With WC, we obtain for Au2Si (Cmcm) a density of states within about 0.2 eV of the Fermi level of 0.198 states/eV per atom.
Calculations on TiGeO4 (I-4m2) (-2% biaxial strain in the (001) plane) with HSE06+BSE yield a binding energy of the lowest direct exciton of 0.439 eV, an energy of the lowest bright exciton of 3.945 eV and a refractive index at 589 nm with excitons of 2.310.
Calculations on LiAlTe2 (P-3m1) with r2SCAN+D3(BJ) yield an energy of formation of -0.74 eV per atom.
Calculations on Ti3ZnIn2 (P4/mmm) with BEEF-vdW yield a density of states within about 0.4 eV of the Fermi level of 1.009 states/eV per atom.